Al8NbHf3 [R3m], Nb_Al[0] (site 2 of 4), 48 atoms per supercell
functional: SG4
density of states within about 0.4 eV of the Fermi level: 0.435 states/eV per atom

Sn4AuCo [P4/mmm]
functional: vdW-DF3-opt1
density of states within about 0.4 eV of the Fermi level: 0.523 states/eV per atom

Ga2Zn2Au2Ca [R-3m], Ag_Au, doped with 25% silver
functional: DFT-PBEsol
density of states within about 0.4 eV of the Fermi level: 0.366 states/eV per atom

HfSeTe [Cm]
functional: rVV10
density of states within about 0.4 eV of the Fermi level: 0.226 states/eV per atom